Calculated properties

Within r2SCAN+rVV10, CoCp(CO)2 adsorbed on Mo(110), with half a layer of O in threefold hollows (2×1) (coverage 0.89 per nm², intact) (remark: not checked against measurements) is found to have an E_ads (negative for stable adsorption) of -1.93 eV.
PH3 adsorbed on an amorphous SiO2 surface with 2.1 –OTMS and 2.1 OH per nm² (intact molecule, surface coverage 0.69 nm^-2) was studied in r2SCAN+rVV10 (remark: not checked against measurements; one small patch, and a learned potential made the glass; the surface is metastable, as it has a lower form), where its E_ads (negative for stable adsorption) equals -0.27 eV.
Within r2SCAN+rVV10, Y(MeCp)3 adsorbed on hydroxylated α-Al2O3(0001), with 15.3 bridging OH per nm² (coverage 0.73 per nm², intact) (remark: not checked against measurements) is found to have an E_ads (negative for stable adsorption) of -0.95 eV.
HCl/RuAl(110), clean surface (intact molecule, surface coverage 1.00 nm^-2) was studied in rev-vdW-DF2 (remark: the same calculation in r2SCAN+rVV10 missed its lab check; at best metastable, as a reacted form is lower in r2SCAN+rVV10), where its E_ads (negative for stable adsorption) equals -0.42 eV.
HCl on mono-H-terminated Si(100)-(2×1), both dimer atoms carrying one H each (intact molecule, surface coverage 0.85 nm^-2) was studied in CCSD(T)-corrected RPA+rSE//r2SCAN+rVV10 (remark: not checked against measurements), where its E_ads (negative for stable adsorption) equals -0.17 eV.
AlCpI2 adsorbed on Al/Ir-terminated IrAl(110) was studied in RPBE//rev-vdW-DF2 (remark: the same calculation in rev-vdW-DF2 missed its lab check; some starts fell apart, so it may be short-lived), where its adsorption energy (negative values indicate binding) equals -1.67 eV and its formation energy taking Al(s), CH4(g), HI(g) and H2(g) as the reference states equals 2.94 eV.
Within RPBE//rev-vdW-DF2, Co(CH2CHCH2)(CO)3 adsorbed on CoSi2(110) exposing both Co and Si atoms (remark: the same calculation in rev-vdW-DF2 missed its lab check) is found to have an adsorption energy (negative values indicate binding) of 0.31 eV and a formation energy taking Co(s), CH4(g), H2O(g) and H2(g) as the reference states of 9.93 eV.
Within ωB97M-V//r2SCAN+rVV10, BuPO3H2 adsorbed on hydroxylated monoclinic HfO2(-111), with 2.3 terminal OH and 2.3 bridging OH per nm² (intact molecule, surface coverage 0.76 nm^-2) (remark: not checked against measurements; at best metastable, as a reacted form is lower in r2SCAN+rVV10) is found to have an E_ads (negative for stable adsorption) of -2.66 eV.
Within rev-vdW-DF2, 1,3-dimethylimidazol-2-ylidene adsorbed on TiN(111), with a full layer of NH in the places of the next N (coverage 1.08 per nm², intact) (remark: not checked against measurements; an idealized termination) is found to have an E_ads (negative for stable adsorption) of -0.56 eV.
Within optB88-vdW//rev-vdW-DF2, CO adsorbed on the Co(0001) surface (remark: the same calculation in rev-vdW-DF2 missed its lab check) is found to have an adsorption energy (negative values indicate binding) of -1.71 eV and a ΔE_form with CH4, H2O and H2 gases as the energy reference of 0.92 eV.
Within RPBE//rev-vdW-DF2, H2 adsorbed on Ru(10-15) precovered with 8.9 O per nm² (1.35 nm² cell) (remark: the same calculation in rev-vdW-DF2 missed its lab check on clean surfaces; the search may have missed a lower arrangement of the layer) is found to have an adsorption energy (negative values indicate binding) of 0.07 eV.
Within ωB97M-V//r2SCAN+rVV10, H2S on an a-InGaZnO4 surface with an OH density of 6.9 nm⁻² (intact molecule, surface coverage 0.86 nm^-2) (remark: not checked against measurements; one small patch, and a learned potential made the glass; the surface is metastable, as it has a lower form; at best metastable, as a reacted form is lower in r2SCAN+rVV10) is found to have an E_ads (negative for stable adsorption) of -0.50 eV.
MoOCl4 adsorbed on the Ir(111)(2×2)-O surface with O in fcc hollows at 1/4 ML (intact molecule, surface coverage 0.98 nm^-2) was studied in vdW-DF2 (remark: not checked against measurements; at best metastable, as a reacted form is lower in r2SCAN+rVV10), where its E_ads (negative for stable adsorption) equals -1.17 eV.
AlH(N(CH3)2)2/CoAl(110) (Al/Co-terminated) was studied in r2SCAN+rVV10//rev-vdW-DF2 (remark: the same calculation in rev-vdW-DF2 missed its lab check; some starts fell apart, so it may be short-lived; the slab's lower magnetic state isn't used), where its adsorption energy (negative values indicate binding) equals -3.61 eV and its formation energy taking Al(s), CH4(g), NH3(g) and H2(g) as the reference states equals 0.62 eV.
Within HSE06-D3//r2SCAN+rVV10, adsorbed HfCl4 on β-Ga2O3(010) after fluorination to 2.9 terminal plus 8.7 bridging F per nm² (intact molecule, surface coverage 0.73 nm^-2) (remark: not checked against measurements; the surface is metastable, as it has a lower form; at best metastable, as a reacted form is lower in r2SCAN+rVV10; a bond of the surface opens) is found to have an E_ads (negative for stable adsorption) of -2.13 eV.
BH2F adsorbed on the Rh(111) surface was studied in rev-vdW-DF2 (remark: this method missed its lab check; some starts fell apart, so it may be short-lived), where its adsorption energy (negative values indicate binding) equals -0.10 eV and its ΔE_form with BH3, HF and H2 gases as the energy reference equals -1.52 eV.
Within r2SCAN+rVV10//rev-vdW-DF2, CH3 adsorbate on Si-terminated RhSi(011) with the MnP structure (lattice axes b < a < c) (remark: the same calculation in rev-vdW-DF2 missed its lab check) is found to have an adsorption energy (negative values indicate binding) of -2.59 eV and an E_f (vs. CH4(g), H2(g)) of -0.24 eV.
atomic Cl adsorbed on bare diamond(100), with symmetric dimers (2×1) (0.99 adsorbates per nm²) was studied in RPBE-D3//r2SCAN+rVV10 (remark: the same calculation in r2SCAN+rVV10 missed its lab check), where its E_ads (negative for stable adsorption) equals -3.03 eV and its adsorption energy E_ads, with ½ E(Cl2) as the adsorbate reference equals -1.74 eV.
SiMe3(NMe2) adsorbed on bare GaN(10-10) (intact molecule, surface coverage 1.01 nm^-2) was studied in ωB97M-V//r2SCAN+rVV10 (remark: not checked against measurements; at best metastable, as a reacted form is lower in r2SCAN+rVV10), where its E_ads (negative for stable adsorption) equals -1.85 eV.
Within r2SCAN+rVV10, EtOH adsorbed on bare NiSi(010), in the setting Pnma, whose b is the shortest axis (intact molecule, surface coverage 0.89 nm^-2) (remark: not checked against measurements; the thin slab distorts; the surface is metastable, as it has a lower form) is found to have an E_ads (negative for stable adsorption) of -1.20 eV.
CH3NH2 adsorbed on Si-terminated NiSi2(111) was studied in RPBE//rev-vdW-DF2 (remark: the same calculation in rev-vdW-DF2 missed its lab check), where its adsorption energy (negative values indicate binding) equals -0.50 eV and its ΔE_form with CH4, NH3 and H2 gases as the energy reference equals 0.66 eV.
Within RPA+rSE@PBEsol//r2SCAN+rVV10, HCl on clean β-Si3N4(0001) (intact molecule, surface coverage 0.67 nm^-2) (remark: not checked against measurements; the surface is metastable, as it has a lower form; at best metastable, as a reacted form is lower in r2SCAN+rVV10) is found to have an E_ads (negative for stable adsorption) of -0.67 eV.
adsorbed HfCl4 on rutile TiO2(110) after fluorination to 5.2 terminal plus 5.2 bridging F per nm² (intact molecule, surface coverage 0.87 nm^-2) was studied in RPA@PBEsol//r2SCAN+rVV10 (remark: not checked against measurements; depends on the slab's thickness; the surface is metastable, as it has a lower form), where its E_ads (negative for stable adsorption) equals -0.54 eV.
Within rev-vdW-DF2//r2SCAN+rVV10, BF3 adsorbed on bare monoclinic ZrO2(-111) (coverage 0.75 per nm², intact) (remark: not checked against measurements) is found to have an E_ads (negative for stable adsorption) of -2.10 eV.
EtOH adsorbed on bare C54-TiSi2(001) (coverage 0.64 per nm², intact) was studied in rev-vdW-DF2 (remark: not checked against measurements; the thin slab distorts; the surface is metastable, as it has a lower form), where its E_ads (negative for stable adsorption) equals -1.15 eV.
Within rev-vdW-DF2//r2SCAN+rVV10, BuNH2 adsorbed on bare monoclinic WO3(001) (coverage 0.92 per nm², intact) is found to have an E_ads (negative for stable adsorption) of -1.64 eV.
iPrOH adsorbed on bare θ-TaN(0001), ending in Ta (intact molecule, surface coverage 1.12 nm^-2) was studied in vdW-DF2 (remark: the same calculation in r2SCAN+rVV10 missed its lab check; the surface is metastable, as it has a lower form; at best metastable, as a reacted form is lower in r2SCAN+rVV10), where its E_ads (negative for stable adsorption) equals -0.93 eV.
hexafluorobutadiene adsorbed on a free monolayer of MoS2 (coverage 0.72 per nm², intact) was studied in rev-vdW-DF2//r2SCAN+rVV10 (remark: not checked against measurements), where its E_ads (negative for stable adsorption) equals -0.37 eV.
EtOH adsorbed on bare Ge(100), with buckled dimers (p(2×2)) (intact molecule, surface coverage 0.78 nm^-2) was studied in RPA@PBEsol//r2SCAN+rVV10 (remark: this method missed its lab check), where its E_ads (negative for stable adsorption) equals -0.79 eV.
AlMe2Cl adsorbed on bare bixbyite Y2O3(111) (intact molecule, surface coverage 0.52 nm^-2) was studied in r2SCAN+rVV10 (remark: not checked against measurements; partly dissociated, with a bond stretched by over 18%; counts from the monomer, though the vapour can be largely dimers), where its E_ads (negative for stable adsorption) equals -3.60 eV.
Within RPBE//rev-vdW-DF2, CH2CCHC(CH2)OH(ads) on PtSi(011) (b < a < c setting) with outermost Si layer (remark: the same calculation in rev-vdW-DF2 missed its lab check) is found to have an adsorption energy (negative values indicate binding) of -1.99 eV and a ΔE_form with CH4, H2O and H2 gases as the energy reference of 6.32 eV.
Within r2SCAN+rVV10, Si2Cl6 adsorbed on W(110), with half a layer of O in threefold hollows (2×1) (coverage 0.88 per nm², intact) (remark: not checked against measurements; at best metastable, as a reacted form is lower in r2SCAN+rVV10) is found to have an E_ads (negative for stable adsorption) of -0.76 eV.